Computed values

compound & space group & method & color coordinate L* & CIE 1976 a* coordinate & CIELAB b* & C* (CIELAB color) \\
\hline
LaIrCuGa$_2$ & #129 & r²SCAN & 78 & 0.00 & 1 & 1 \\